According to rev-vdW-DF2//r²SCAN+rVV10, the reaction [C6H6N]* + Co(CO)3(NO) → [C6H6N]Co(CO)2(NO)* + CO at a full inhibitor layer of aniline (bound by aniline → C6H6N* + ½ H2; 4.5 per nm²) on TiN (100), bare (1.78 nm² cell) (remark: not checked against measurements) has a ΔEr for forming the adsorbed products from the non-interacting reactants of 2.38 eV and an E(separated products) − E(separated reactants) of 2.39 eV.
According to r²SCAN+rVV10, the reaction [C8H17S]* + Hf(NMe2)4 → NMe2* + [C8H17S]Hf(NMe2)3 (Hf(NMe2)4 = tetrakis(dimethylamido)hafnium) at a full inhibitor layer of 1-octanethiol (bound by OctSH + OH* → C8H17S* + H2O; 4.2 per nm²) on amorphous HfO₂ with 6.7 OH/nm² (1.19 nm² cell) (remark: not checked against measurements; a higher saddle may lie on the way; from a constrained structure, not a true saddle; one patch of a glass that a learned potential made) has a transition-state energy relative to the separated reactants of 1.95 eV and an ETS − EIS, with the adsorbed state as initial state (IS) of 2.62 eV.
According to r²SCAN+rVV10, H2 adsorbed on product state of O-H* + Ru(EtCp)(NC4H4) → O-Ru(EtCp)* + pyrrole on a-Al₂O₃ at 7.2 OH nm⁻² (1.11 nm² cell) (remark: not checked against measurements; one patch of a glass that a learned potential made; the precursor's own reaction is doubtful; the reference surface relaxed to a lower form; the slab has a lower form) has an E_ads of the molecule (negative = bound) of -0.30 eV.
According to r²SCAN+rVV10, bis(ethylcyclopentadienyl)ruthenium adsorbed on a full inhibitor layer of butyltrihydroxysilane (bound by Si(nBu)(OH)3 → SiC4H11O3* + ½ H2; 5.4 per nm²) on bare (111) face of copper (1.48 nm² cell) (remark: the reference layer relaxed to a lower form) has a d_min(Ru_molecule–H_inhibitor) of 3.11 angstrom, a height of the precursor's Ru relative to the undisturbed layer's topmost non-H atom of 3.2 angstrom and a Bader charge of the adsorbate of 0.02 e.
According to rev-vdW-DF2//r²SCAN+rVV10, the reaction [C2H3O2]* + Ru(acac)3 → acac* + [C2H3O2]Ru(acac)2* (Ru(acac)3 = tris(acetylacetonato)ruthenium) at a full inhibitor layer of acetic acid (bound by AcOH → C2H3O2* + ½ H2; 7.6 per nm²), less one molecule per cell, on bare Ru(0001) (1.57 nm² cell) (remark: not checked against measurements; from a constrained structure, not a true saddle; its electronic state is in doubt) has a transition-state energy relative to the separated reactants of 5.29 eV and an ETS − EIS, with the adsorbed state as initial state (IS) of 6.22 eV.
According to optB88-vdW//r²SCAN+rVV10, the reaction O-H* + Ru(cymene)(chd) → O-Ru(cymene)(chd·H)* (Ru(cymene)(chd) = (1,3-cyclohexadiene)(p-cymene)ruthenium) on wurtzite CoO(0001) with 5.7 bridging OH per nm² (a model of cobalt's native oxide) (1.40 nm² cell) (remark: not checked against measurements; this method nearly closes the oxide's gap) has a ΔEr for forming the adsorbed products from the non-interacting reactants of -1.05 eV.
At the transition-state theory on optB88-vdW//r²SCAN+rVV10 level, the reaction O-H* + SiH2I2 → O-SiH2I* + HI at a full inhibitor layer of (dimethylamino)trimethylsilane (bound by SiMe3(NMe2) + H* → SiC3H9* + C2H7N; 2.8 per nm²), less one molecule per cell, on amorphous SiO₂ with 4.1 OH/nm² (1.45 nm² cell, gas at 10 Pa) (remark: not checked against measurements; from a constrained structure, not a true saddle; one patch of a glass that a learned potential made; the slab has a lower form; with estimated vibrations) shows an Arrhenius activation energy of the surface reaction starting from the adsorbed state at 400 °C of 0.90 eV, a log10[k(400 °C)/s⁻¹] for the adsorbed precursor state reacting of 5.3, a log10(k_rev/s⁻¹) at 400 °C of 4.8 and a log10 of the probability of reaction per gas-surface collision at 400 °C of -7.6.
According to transition-state theory on r²SCAN+rVV10, the reaction O-H* + Ru(dmbd)(CO)3 → O-Ru(CO)3(dmbd·H)* (Ru(dmbd)(CO)3 = tricarbonyl(2,3-dimethylbutadiene)ruthenium) on Si(100)-(2×1), with one OH and one H on each dimer, and every OH on the same side of the row (1.18 nm² cell, gas at 10 Pa) (remark: this method missed its lab check on sticking probabilities; the product can fall back, so it assumes a further step that takes 1 s; the saddle may be that of another motion) has a lg(r_net / s⁻¹) per site, competing pathways excluded, T = 150 °C of -10.9, a lg(r_net / s⁻¹) per site, competing pathways excluded, T = 250 °C of -11.7, a lg(r_net / s⁻¹) per site, competing pathways excluded, T = 350 °C of -12.3 and a lg(r_net / s⁻¹) per site, competing pathways excluded, T = 450 °C of -12.7.
At the transition-state theory on rev-vdW-DF2//r²SCAN+rVV10 level, the reaction Si2Cl6 → Si2Cl5* + Cl* at a full inhibitor layer of butanethiol (bound by BuSH → C4H9S* + ½ H2; 6.1 per nm²) on bare (110) face of tungsten (1.48 nm² cell, gas at 10 Pa) (remark: not checked against measurements; from a constrained structure, not a true saddle; the final products' energy is unknown; the inhibitors move aside, over an unknown barrier; with estimated vibrations) shows a lg(r_net / s⁻¹) per site, competing pathways excluded, T = 250 °C of -66.1, a lg(r_net / s⁻¹) per site, competing pathways excluded, T = 400 °C of -51.5 and a lg(r_net / s⁻¹) per site, competing pathways excluded, T = 550 °C of -42.2.
At the r²SCAN+rVV10 level, H2 adsorbed on β-Si3N4(0001) with 6.0 OH and 6.0 NH per nm², carrying the product of O-H* + Ru(EtCp)(NC4H4) → O-Ru(EtCp)* + pyrrole (1.50 nm² cell) (remark: the slab has a lower form) shows a shortest distance from the molecule's H to the surface's Ru of 1.73 angstrom, a max. intramolecular H-H elongation (adsorbed vs. gas phase) of 15 % and a Bader charge of the adsorbate of -0.02 e.
At the transition-state theory on optB88-vdW//r²SCAN+rVV10 level, triisobutylaluminium adsorbed on a full inhibitor layer of butanethiol (bound by BuSH → C4H9S* + ½ H2; 5.9 per nm²) on bare (110) face of molybdenum (1.54 nm² cell) (remark: not checked against measurements; with estimated vibrations) shows a base-10 logarithm of the rate constant for desorption of the intact molecule in s⁻¹ at 150 °C of 9.4, a base-10 logarithm of the rate constant for desorption of the intact molecule in s⁻¹ at 250 °C of 11.4 and a base-10 logarithm of the rate constant for desorption of the intact molecule in s⁻¹ at 350 °C of 12.6.